Calculated properties

| Formula | Symmetry | Theory | Result |
|---|---|---|---|
| orthorhombic YOsIr intermetallic | Imma | r2SCAN meta-GGA | formation enthalpy -0.59 eV/atom |
| cubic barium bismuth zinc oxide (Ba2BiZnO6) | Fm-3m | r2SCAN meta-GGA | maximum local magnetic moment 0.15 μB; μ_0M 0.08 T; Fermi-level spin polarization magnitude 81 %; energy gain of the FM state over the most stable alternative spin configuration 18 meV per magnetic atom |
| Rh2BiSb | P21/m | r2SCAN+rVV10 | shear modulus μ 49 GPa; elastic modulus (E) 132 GPa |
| tetragonal LiAlGe2P4 | I-4 | derived from HSE06, and from the study of doping limits (r2SCAN, against HSE06's band edges) | energy difference between the n-type and p-type doping limits 0.65 eV |